{"compound": "Ba2LaCu3O6", "space_group": "P4/mmm", "system": "neutral Ba vacancy, 24-atom cell, from the pure elements", "method": "MACE-MPA-0 (machine-learned potential)", "ΔE_f [eV]": 6.29}